{"formula": "(110)-oriented MgF₂ surface", "case": "ligand transfer F* + HCl → Cl* + HF, which hands Cl to a top Mg atom (originally bonded to 5 F), surface area of 1.58 nm² per cell", "xc": "r²SCAN+rVV10", "remark": "the ligand ends on another atom", "Cl-Mg distance in the product between the atoms that were meant to bond [Å]": 3.78}